We ran PBE0 on Al1 F6 H2 Li5 [P4_332] and found that its calculated band gap is 7.38 eV.